First-principles data

the product complex of the gas-phase silylation Rh(acac)(cod) + SiHCl3 → Rh(SiCl3)(cod) + Hacac (singlet; Hacac: acetylacetone (enol), acac: acetylacetonate, cod: 1,5-cyclooctadiene) was studied in PW6B95-D3(BJ)//ωB97X-D3(BJ) (remark: not checked against measurements), where its enthalpy at 298 K relative to the separated reactants equals -17.8 kJ/mol.